Simulation summary

At the HSE06 level, L12 Pt₃Pd (remark: without LO-TO splitting) shows a highest-frequency Γ mode without LO–TO splitting of 209 cm^-1.

According to r2SCAN+rVV10, Sr₂MnO₃ (Immm, no. 71) (+1% uniaxial strain along [010], other dimensions held) has a magnetization M of 0.59 μB/atom.